Simulation summary

Formula & Symmetry & Case & Theory & Remark & Result \\
\hline
first intermediate in the aqueous cleavage of the Si-O bond of Si(OSiH3)2(OH)-OH (a cluster model of SiO2) by F⁻ with NH4⁺ & - & 3 further explicit waters, etchant at 1 mol/L, its parts already together, associative path; at this point: adduct & ωB97M-V/SMD//B3LYP-D4 & - & WBI(Si–O_leaving) 0.71; IAO-derived charge of the silicon center 1.89 e; IAO partial charge of the leaving oxygen atom -0.92 e; WBI of the newly formed Si–F bond 0.45 \\
MgAl2O4 & Fd-3m & spinel structure, in shear on (111) along [11-2], other stresses relaxed & r2SCAN & past the first instability in r2SCAN & min. phonon freq. (35% shear strain, small-supercell q-points, excl. Γ acoustic modes, imaginary if < 0) -3.04 THz; min. phonon freq. (38.5% shear strain, small-supercell q-points, excl. Γ acoustic modes, imaginary if < 0) -5.25 THz; min. phonon freq. (42% shear strain, small-supercell q-points, excl. Γ acoustic modes, imaginary if < 0) -6.75 THz; min. phonon freq. (49% shear strain, small-supercell q-points, excl. Γ acoustic modes, imaginary if < 0) -8.64 THz \\
amorphous InGaZnO_x (In/Ga/Zn molar ratio 2/1/2) & - & Ga atom (bonded to 5 O; 3.40 Å from the defect) at an O vacancy holding one H (charge -1; as H on metal; the missing O was bonded to 2 In and 2 Zn; nearest metals In at 2.0 Å, Zn at 2.0 Å, In at 2.1 Å, Zn at 2.3 Å and Ga at 3.4 Å) & r2SCAN & not checked against measurements; a learned potential made the glass; it may ionize in a larger cell; metals trap two of the electrons, and in HSE06 such forms are almost never as stable as charge +1; without the cell's charged background, about 0.2 eV higher per unit of positive charge; with the core hole its sign may differ & Ga 1s binding energy shift without final-state effects, relative to the Ga average in the defect-free film -0.16 eV; change in the atom's initial-state Ga 1s binding energy on introducing the defect -0.13 eV \\
SrF$_{2}$ (bulk) & Fm-3m & etch reaction SrF2(s) + 2 HNMe2(g) → Sr(NMe2)2(g) + 2 HF(g) & rev-vdW-DF2//r2SCAN+rVV10 & only r2SCAN+rVV10 has a lab check's verdict & overall reaction energy per atom removed 7.50 eV \\
gallium(III) nitride & - & germanium-on-gallium substitution paired with a fluorine interstitial defect (Ge$_{\mathrm{Ga}}$–F$_{\mathrm{i}}$), charge +1, spin 1/2, about C1 symmetry, nucleus: Ga with 4 N at 1.89 to 1.95 Å, 1.89 Å from the atom with the most spin & HSE06 & this charge is never the stable one & nuclear quadrupole coupling constant (NQCC) of gallium-69 18.0 MHz; η$_{Q}$ 0.41; net spin within the atom's Voronoi cell -0.004 electrons; local s-channel spin population (PAW-sphere projection) -0.006 electrons; l = 1 component of the spin population in the atom's PAW sphere -0.010 electrons; d contribution to the site's PAW-sphere spin magnetisation 0.011 electrons \\
amorphous In-Zn-O with In:Zn = 2:1 & - & O atom (bonded to 2 In and 2 Zn at 1.98 to 2.27 Å), sample 4, generated by quenching, no defect introduced & HSE06 on r2SCAN geometries & such values missed their lab check; a learned potential made the glass; the sign means little, as η is near 1 & electric quadrupole coupling constant C_Q of the O-17 nucleus -2.77 MHz \\
SiH$_{2}$Cl$_{2}$(ads) → SiHCl$_{2}$(ads) + H(ads) over Cp-precovered (1.9 per nm²) Co/Si-terminated CoSi(100) & - & 1.56 nm² surface supercell & optB88-vdW//rev-vdW-DF2 & not checked against measurements & reaction energy with each species adsorbed separately 0.09 eV \\
Cl occupying the oxygen site in a-InGaZnO$_{4}$ cooled from the melt at 270 K/ps & - & 4-fold O site, pre-defect distances 1.87/1.98 Å to Zn and 2.08/2.22 Å to In & HSE06 & a learned potential made the glass; not checked against measurements; one site in one model; includes a lasting rearrangement of the glass & O vacancy filling energy relative to ½Cl$_{2}$ (q = 0 empty, q = +1 filled, E$_{F}$ at the CBM, negative if exothermic) -2.80 eV; O vacancy filling energy relative to ½Cl$_{2}$ (q = +2 empty, q = +1 filled, E$_{F}$ at the CBM, negative if exothermic) -3.51 eV \\
trigonal tantalum heminitride & No. 162 & platinum-on-nitrogen substitution (PtN), lowest-energy inequivalent site & PBEsol on r2SCAN geometries & not checked against measurements & E$_{sol}$(Pt) vs. bulk Pt and N$_{2}$ 7.74 eV \\
the aqueous conversion of [Zr(C6H10NO4)(OH)(H2O)2] (capped octahedral, singlet, ligand bound by 2 alcohol O, 1 amine N and 1 carboxyl O) to [Zr(C6H11NO4)(OH)2] (octahedral, singlet, ligand bound by 1 alcohol O, 1 alcohol OH, 1 amine N and 1 carboxyl O, protonated at coordinated alcohol O) & - & balanced by liquid water; ligand, in any protonation state: bicinate & ωB97M-V/SMD//B3LYP-D4 with no outer waters & not checked against measurements & change in standard Gibbs free energy at 25 °C -4.4 kJ mol⁻¹ \\
Ga in place of one Co atom in the top plane of the Co/Si-terminated CoSi2(110) surface & - & - & rev-vdW-DF2 & - & Δz of Ga from the topmost clean-surface atoms (positive outward) 0.55 Å; off-site displacement of Ga 0.55 Å; distance between Ga and the closest Si atom 2.60 Å; Bader charge on Ga 0.05 e; maximum host-atom displacement Δr$_{max}$ 0.29 Å \\
the aqueous cleavage of the Si-Si bond of SiH2F-SiH3 (a cluster model of silicon) by NH2O⁻ & - & 3 further explicit waters, etchant at 1 mol/L, associative path & DLPNO-CCSD(T)/CBS//B3LYP-D4 plus ωB97M-V/SMD solvation & this method missed its lab check; rough, as its top isn't a saddle & largest free energy barrier at 25 °C measured from the reactants or any preceding on- or off-pathway minimum 76.3 kJ mol⁻¹; base-10 logarithm of the per-bond Eyring rate in s⁻¹ at 25 °C and an etchant concentration of 1 mol L⁻¹ -0.6 \\
amorphous In-Ga oxide (In:Ga = 1:5) & - & O atom (neighbours Ga at 1.88 Å (which has 5 O), Ga at 1.89 Å (5 O), Ga at 1.98 Å (4 O); 2.93 Å from the defect) at an O vacancy (charge 0; the missing O was bonded to 3 Ga; nearest metals Ga at 1.4 Å, Ga at 1.7 Å, Ga at 2.8 Å, Ga at 3.1 Å and Ga at 3.3 Å) & r2SCAN & such values missed their lab check; a learned potential made the glass; includes a lasting rearrangement of the glass & electric quadrupole coupling constant C_Q of the O-17 nucleus 4.04 MHz; asymmetry parameter η of the electric field gradient tensor 0.37 \\
aluminium nitride & - & chromium interstitial defect (Cr$_{\mathrm{i}}$), 1 × 10^20 defects per cm^3, each with charge +3 and 3 unpaired electrons, no phonon scattering by free carriers & PBEsol (partly with r2SCAN force constants) + T-matrix and Boltzmann transport & the same calculation in r2SCAN missed its lab check on dopants that give free carriers; the defect's scattering is probably a little low; leaves out scattering by the defect's spin or reorientation & avg. phonon-defect relaxation rate 1/τ$_{def}$ (f = 2 THz) 1.5 ns⁻¹; avg. phonon-defect relaxation rate 1/τ$_{def}$ (f = 3 THz) 17 ns⁻¹; avg. phonon-defect relaxation rate 1/τ$_{def}$ (f = 4 THz) 150 ns⁻¹; avg. phonon-defect relaxation rate 1/τ$_{def}$ (f = 6 THz) 140 ns⁻¹; avg. phonon-defect relaxation rate 1/τ$_{def}$ (f = 8 THz) 170 ns⁻¹; avg. phonon-defect relaxation rate 1/τ$_{def}$ (f = 12 THz) 220 ns⁻¹ \\
cubic nickel disilicide & No. 225 & V_Si–O complex, O adjacent to 1 Si and 2 Ni & r2SCAN & - & lowest of the three local vibrational mode energies of O (host atoms fixed) 17 meV; O LVM energy (middle of 3 modes, fixed host) 47 meV; energy of the highest of the three local vibrational modes of O in a frozen host lattice 85 meV \\
(0001) surface of β-Si$_{3}$N$_{4}$ bearing 6.0 NH$_{2}$ and 6.0 NH per square nanometer & - & band of the O-C stretch of CH3 bonded to O (2 modes per cell) at the reacting site after the step N-H* + SiPh(OMe)3 → N-SiPh(OMe)2* + MeOH, 1.5 nm² supercell & r2SCAN+rVV10 & such values missed their lab check in r2SCAN+rVV10; the product may have lower forms & harmonic wavenumber of the lowest mode in the band 1086 cm⁻¹; harmonic vibrational frequency of the band's highest mode 1093 cm⁻¹ \\
orthorhombic molybdenum mononitride & No. 62 & vacancy-assisted yttrium migration, substituting for Mo, with an Mo vacancy partner, cell setting b < c < a & optB86b-vdW on r2SCAN geometries & not checked against measurements; the perfect host can distort, which makes this less sure; a structure wasn't relaxed in its final electronic state & impurity–vacancy binding energy (positive if attractive) 0.74 eV \\
gaseous SiBr3I & - & name: tribromoiodosilane & binary-encounter-Bethe (BEB) theory on G0W0 levels//ωB97X-D3(BJ) & not checked against measurements & total electron ionization cross section at 12 eV 1.10 Å²; total electron ionization cross section at 15 eV 4.72 Å²; total electron ionization cross section at 20 eV 10.2 Å²; total electron ionization cross section at 30 eV 16.6 Å²; total electron ionization cross section at 50 eV 20.6 Å²; total electron ionization cross section at 70 eV 20.6 Å² \\
C-type yttrium(III) oxide & - & oxygen interstitial paired with an oxygen interstitial (O$_{\mathrm{i}}$–O$_{\mathrm{i}}$), charge +1, spin 1/2, about C1 symmetry, nucleus: O with 4 Y at 2.21 to 2.33 Å, 2.88 Å from the atom with the most spin & HSE06 & - & a$_{iso}$(¹⁷O) -3.51 MHz; anisotropic ¹⁷O hyperfine coupling constant b (A∥ = a + 2b) -3.49 MHz; ¹⁷O quadrupole coupling constant -0.93 MHz; η$_{Q}$ 0.34; net spin within the atom's Voronoi cell 0.018 electrons; local s-channel spin population (PAW-sphere projection) 0.001 electrons \\
cubic diamond (carbon) & - & arsenic interstitial defect (As$_{\mathrm{i}}$), lowest-energy structure on the migration pathway & r2SCAN & a rival form or path lies close; this method missed its lab check & min eig(P$_{ij}$), elastic dipole tensor, q = -1, E$_{F}$ − E$_{VBM}$ = 0 (positive for expansion) 41.8 eV; elastic dipole tensor, middle principal component, q = -1, E$_{F}$ at VBM, positive if the defect expands the lattice 54.2 eV; highest elastic dipole principal value for the defect with charge -1, Fermi level at the top of the valence band (expansion positive) 96.3 eV \\
CH$_{3}$C(CH$_{2}$)NC(CH$_{2}$)NC(CH$_{2}$)CH$_{3}$* dissociating to CH$_{3}$C(CH)NC(CH$_{2}$)NC(CH$_{2}$)CH$_{3}$* + H* on Al/Cu-terminated η2-CuAl(001) (b < c < a) & - & - & harmonic transition-state theory on RPBE//rev-vdW-DF2 & - & log10(k$_{f}$/s⁻¹) at 200 °C 3.0; log10(k$_{f}$/s⁻¹) at 300 °C 4.8; log10(k$_{f}$/s⁻¹) at 400 °C 6.1; log10(k$_{rev}$/s⁻¹) at 300 °C, per site at unit coverages 4.4 \\
amorphous SiO2 with 4.1 Si-CH3 per nm² & - & C atom (in C5H2F6O2; bonded to 3 F and C; one of 2 alike) of reacted hexafluoroacetylacetone (enol) (turned into C6H5F6O2 (with CH3 from the slab, on Si)), coverage 0.69 per nm² & HSE06 ΔSCF on r2SCAN+rVV10 geometries & not checked against measurements; one small patch, and a learned potential made the glass; other products may be lower & C 1s core-level shift relative to C bonded to 3 F and C in gas-phase Hhfac, averaged over 2 such atoms -1.55 eV \\
Si$_{0.5}$Ge$_{0.5}$(100) with every Si–Ge dimer saturated by OH (on Si) and H (on Ge), adjacent dimers in a row oppositely oriented & - & surface Ge atom (bonded to H and 2 Ge, and to C of the adsorbate; 1.4 Å below the adsorbate-free surface's top heavy atom) beside reacted CO (inserted into a surface Ge-Si bond), areal coverage of 0.82 per square nanometer & r2SCAN ΔSCF on r2SCAN+rVV10 geometries & one random arrangement of the alloy; a 3p hole stands in for the 3d one; other products may be lower & binding energy E$_{b}$ of the germanium 3d5/2 level with respect to the vacuum level of the surface without adsorbates (calibrated to one measured line) 33.62 eV; Ge 3d5/2 binding energy shift relative to the substrate peak 0.30 eV; Ge 3d5/2 core-level shift excluding final-state screening, relative to the same line of the substrate 0.04 eV; Ge 3d5/2 final-state shift vs. the substrate line 0.26 eV \\
threefold-coordinated Si atom with one dangling bond and three Si neighbours, near the interface between SiO$_{2}$ and Si(001) (model no. 3) & - & 0.8 Å into the Si from interface 2, total charge 0, reaction: Si• + HCl → Si-Cl + H & LC-ωPBE + transition-state theory with a kT/h prefactor & one path at one site in one model; the released atom ends up bonded, not free; may include a change elsewhere in the stack; not checked against measurements & log10 k$_{r}$ (s⁻¹, ZPE-corrected, T = 125 °C) 0.2; log10 k$_{r}$ (s⁻¹, ZPE-corrected, T = 400 °C) 5.6 \\